crystal, case, functional, remark, calculated gap of the thin slab with its surface states (at the transition state) [eV]
"hydroxylated β-Ga2O3(010), with 5.8 terminal OH and 5.8 bridging OH per nm²", "etch step *Ga + *OH + HI(g) → *Ga-I + H2O(g) (HI turning OH into H2O), 1.37 nm² cell", HSE06-D3(BJ)//r²SCAN+rVV10, the saddle covers only a later part of the step, 2.91